| formula | symmetry | system | functional | remark | result |
|---|---|---|---|---|---|
| (0001)-oriented hexagonal AmCl3 surface | P63/m | thickness t = 8.2 Å | DFT-PBEsol | doubtful | E_vac − E_F 6.07 eV |
| SmRhSi3 | I4mm | Co substituting for Rh, 1 in 5 | DFT-PBEsol | - | unit-cell parameter a 4.140 Å; length of lattice vector c 9.745 Å; mean distance between the dopant and its 5 nearest neighbours 2.226 Å; ΔV/V (per-atom volumes) -1.631 % |
| Y3Ni2Si2 | Immm | (100) surface, 6.0 Å film | DFT-HSE06 | - | E_vac − E_F 3.39 eV |
| cubic Hf3UN4 | Pm-3m | - | MACE-MPA-0 (machine-learned potential) | - | incompressibility 251 GPa |
| orthorhombic V2W6Sn | Immm | - | PET-OMAD-S (machine-learned potential) | - | modulus of rigidity (Hill average) 92.31 GPa; VRH-averaged elastic modulus E 245.6 GPa; highest phonon frequency at q = 0 for the cell used in the calculation 278.9 cm-1; energy relative to the composition-weighted average of V8Sn and W8Sn in their I4/mmm forms -18.99 meV per atom; Poisson's ratio (Hill) 0.331; polycrystalline P-wave velocity 4.825 km s⁻¹ |
| monoclinic Ti5MnIr6 | P2/m | Ta substituting for Ti (next to 8 Ir and 4 Ti), site fraction 1/10 | PET-OMat-S (machine-learned potential) | not the ground state | substitution energy E_sub 0.73 eV |
| (010)-oriented monoclinic Sc3Hf2ZrN6 surface | C2/m | thickness t = 9.5 Å | optB88-vdW | doubtful: it includes the strain energy of another functional's geometry | specific surface energy 3.31 J/m^2 |
| trigonal Ta2MoSe4Te2 | P3m1 | neutral vacancy on the Ta sublattice (site 1 of 2), 36-atom simulation cell | DFT-r2SCAN | doubtful: the cells may differ in a second way, such as a distortion that only some of them made, so their differences needn't come from the stated change | density of electronic states g(E) within roughly 0.4 eV on either side of the Fermi level 0.514 states/eV per atom |
| tetragonal Ba4Sr8MgIn3 | I4mm | - | HISS+SOC | - | density of electronic states g(E) within roughly 0.4 eV on either side of the Fermi level 0.775 states/eV per atom |
| orthorhombic Hf3Co4Si4 | Immm | neutral vacancy on the Hf sublattice (6-fold site), supercell size: 33 atoms, reference: pure elements | DFT-PBEsol | - | E_f 3.78 eV |
| (010)-oriented orthorhombic Ag2In surface | Pnma | thickness t = 8.4 Å | DFT-HSE06 | - | calculated bandgap 0.00 eV |
| (11-20)-oriented rhombohedral KLaS2 surface | R-3m | thickness t = 10.6 Å | DFT (LDA) | - | IP 4.46 eV |
| (110)-oriented MnP-type PdSn surface | - | thickness t = 9.9 Å | DFT-PBEsol | - | specific surface energy 1.28 J/m^2 |
| W2V2S7Se | P3m1 | - | r2SCAN+D3(BJ) | - | unit-cell parameter a 3.184 Å; length of lattice vector c 24.61 Å |
| (11-20)-oriented rhombohedral Sr2PdAl surface | R3m | thickness t = 8.7 Å | DFT-r2SCAN | - | mean distance to the closest neighbouring atom 2.800 Å; extent of the slab's atomic coordinates along the surface normal 6.690 Å; shortest nearest-neighbor distance 2.420 Å |
| orthorhombic ScHfIr2 | Immm | - | MACE-MPA-0 (machine-learned potential) | doubtful: it relaxed to a cell whose proportions differ from the given one's by over 8% | polycrystalline P-wave velocity 3.806 km s⁻¹; isotropic aggregate V_S 1.437 km s⁻¹; θ_D from elastic constants 187.7 K |